Calculated properties

* Ta₁₂AuLu₃O₃₆ (Pm, #6): r²SCANh bandgap calculated with spin–orbit coupling (SOC) 2.87 eV, mass density 9.02 g cm⁻³, E_compound − E_competing phases 44 meV per atom
* Sm₅Sr₁₆K₃Sb₂S₂₂ (Cm, #8): HSE06 (remark: 4f levels left out) bandgap calculated with spin–orbit coupling (SOC) 1.66 eV
* CuZn23Mo7TcN32 (P1): r²SCANh bandgap calculated with spin–orbit coupling (SOC) 1.66 eV, E_compound − E_competing phases 18 meV per atom
* Al₁₈InAu₁₇S₃₆ (Amm2, #38): B3LYP bandgap calculated with spin–orbit coupling (SOC) 1.66 eV
* W₄AsN₇₁ (P1, #1): HSE06+D3 bandgap calculated with spin–orbit coupling (SOC) 1.92 eV, mass density 2.60 g cm⁻³, E_compound − E_competing phases 778 meV per atom
* Cs4TaV2PN8 (I-42d): HSE06 bandgap calculated with spin–orbit coupling (SOC) 2.10 eV
* V₂Cr₂Tl₃RbCl₁₂ (Pm, #6): HSE06 bandgap calculated with spin–orbit coupling (SOC) 3.11 eV
* Ga₂Cu₂Ca₂Ba₂O₆SeS (Pmma, #51): HSE06+D3 bandgap calculated with spin–orbit coupling (SOC) 2.17 eV, mass density 6.00 g cm⁻³, E_compound − E_competing phases 37 meV per atom
* SnTi₁₆Sr₁₅O₄₈ (Cm, #8): HSE06 bandgap calculated with spin–orbit coupling (SOC) 2.66 eV, mass density 5.16 g cm⁻³, E_compound − E_competing phases 11 meV per atom
* CuAu₇Se₈O₂₄ (P-1, #2): HSE06 bandgap calculated with spin–orbit coupling (SOC) 1.81 eV
* Ga₃Cu₄BTe₈ (C2, #5): HSE06 bandgap calculated with spin–orbit coupling (SOC) 1.25 eV
* In₁₅BiLa₁₅TlO₄₈ (P1, #1): HSE06 bandgap calculated with spin–orbit coupling (SOC) 2.03 eV, mass density 7.34 g cm⁻³, E_compound − E_competing phases 22 meV per atom